Simulation summary

r2SCAN+rVV10 predicts that LaS (P63/mmc) has a resistivity times mean free path along worst axis of 102 ×10⁻¹⁶ Ω m².